a 3C-Ag(111)/low-BaSi2O5(100) stack was studied in r2SCAN+rVV10, where its minimum atom–atom distance between film and substrate equals 2.97 Å and its dipole potential step across the interface equals 1.27 eV.
Zr6N5 (C2/m) was studied in r2SCAN, where its bulk modulus B equals 226 GPa.